DFT results

With DFT-PBE, we obtain for a thin film exposing the (111) face of SrF<sub>2</sub> (about 10 Å thick, with H for the outermost F) a calculated E<sub>g</sub> of 4.5 eV.